orthorhombic ordered Mg<sub>0.5</sub>Zn<sub>0.5</sub>S<sub>0.5</sub>Se<sub>0.5</sub> (Pmm2, No. 25)
functional: GGA-PBE
lattice constant a: 4.021 Å
lattice constant b: 4.056 Å
lattice constant c: 5.729 Å

eta-AuSn<sub>4</sub> (Ccce, No. 68), silver incorporated on the gold sublattice (Ag<sub>Au</sub>), 25% Ag-doped
functional: GGA-PBE
lattice constant a: 6.731 Å
lattice constant b: 11.76 Å
lattice constant c: 6.630 Å
mean distance from the doped site to its 8 nearest neighbours: 2.935 Å
change in volume per atom: 0.316 %

monoclinic In<sub>6</sub>SbAs<sub>4</sub>P (Cm, No. 8)
functional: GGA-PBEsol
lattice constant a: 7.479 Å
lattice constant b: 12.95 Å
lattice constant c: 7.108 Å

Co2CrSi (Fm-3m), Ga substituting for Si, 1 in 8
functional: GGA-PBE
lattice constant a: 5.645 Å
mean distance from the doped site to its 8 nearest neighbours: 2.498 Å
change in volume per atom: 0.564 %